Computed values

ZnSe (P63mc) was studied in PBE, where its D_calc equals 5.069 g/cm^3, its ⟨d_NN⟩ equals 2.485 angstrom, its cell length a equals 4.057 angstrom, its lattice constant c equals 26.54 angstrom and its mean distance between the selenium site and the 4 closest atoms equals 2.486 angstrom. When ZnSe (F-43m) is measured, the density is 5.266 g/cm³.